{"compound": "intermetallic MnRhBi3", "space_group": "Cmmm, orthorhombic", "method": "r2SCAN+rVV10", "bulk elastic modulus [GPa]": 47}
{"compound": "MgSb2S4", "space_group": "C2/m, monoclinic", "method": "r2SCAN+rVV10", "bulk elastic modulus [GPa]": 27}
{"compound": "calcium manganese vanadium oxide Ca2MnV3O6", "space_group": "C2/m, monoclinic", "method": "r2SCAN meta-GGA", "bulk elastic modulus [GPa]": 159}
{"compound": "sodium lithium sulfide NaLiS", "space_group": "Pnma, orthorhombic", "method": "r2SCAN+rVV10", "bulk elastic modulus [GPa]": 41}
{"compound": "NaCuIn2Te4", "space_group": "I-4", "method": "r2SCAN+rVV10", "bulk elastic modulus [GPa]": 38}
{"compound": "CsFe3Mo2O11", "space_group": "P321", "method": "r2SCAN+U", "bulk elastic modulus [GPa]": 32}
{"compound": "iron iridium oxide Fe3IrO6", "space_group": "Ia-3, cubic", "method": "r2SCAN meta-GGA", "bulk elastic modulus [GPa]": 220}
{"compound": "zinc molybdenum oxide Zn3MoO6", "space_group": "P31m, trigonal", "method": "r2SCAN meta-GGA", "bulk elastic modulus [GPa]": 48}